PuSb (space group Fm-3m) by DFT-LDA => formation energy -0.5 eV per atom; vs observed: formation enthalpy -150 kJ/mol (298 K)